We ran LDA on half-Heusler NbIrGe (F-43m) and found that its mean electron mass is 0.21 m_e.
When WCu₄Al (Cmmm) is calculated with MS2 (remark: doubtful: it includes the strain energy of another functional's geometry), the energy of formation is 0.12 eV/atom.
When Ru₄Al₃Sn (Im-3m) is calculated with WC, the density of states within about 0.4 eV of the Fermi level is 0.693 states/eV per atom.
We ran SOGGA on LiInS₂ (P3m1) and found that its bulk modulus is 53 GPa.
When Al₃PAsSb (C222₁) is calculated with r2SCAN, the hole mass (harmonic mean over directions) is 0.330 m_e.
When BaMgPtO₃ (C2/m) is calculated with PBEsol, the volume is 14.5 Å³/atom.
We ran HSE06 on AuB (P-3m1) (lattice parameters set to PtB values) and found that its computed band gap is 0.00 eV.
When Nb3WMo4 (P4/mmm) is calculated with r2SCAN+SOC, the density of states within about 0.2 eV of the Fermi level is 0.518 states/eV per atom.
We ran PBEsol on HSE06 bands + SOC on Sc₃InN₄ (Pmmm) (under biaxial strain of -2.4% in the (010) plane) (remark: doubtful) and found that its hole mobility at 300 K (normal to the strained plane) is 73.58 cm²/(V s).
When Zn2InGa3O8 (R-3m) is calculated with PBEsol, the elastic constant C33 is 319.6 GPa, the elastic constant C44 is 66.48 GPa, the Poisson's ratio (Hill average) is 0.310, the longitudinal speed of sound in a polycrystal is 6.574 km/s, the transverse speed of sound in a polycrystal is 3.448 km/s and the elastic Debye temperature is 517.3 K.
We ran N12 on ZnCd₂C₃N₆ (C2/m) (pressurized to 16 GPa) and found that its volume is 10.6 Å³/atom.
We ran PBEsol on Tl₃NbSe₄ (I-43m) and found that its lowest optical phonon at the zone centre (negative if imaginary) is 28.56 cm⁻¹, its mean electronic relative permittivity is 8.972, its long-wavelength refractive index (mean over directions) is 2.995 and its birefringence (extraordinary less ordinary index) is 0.000.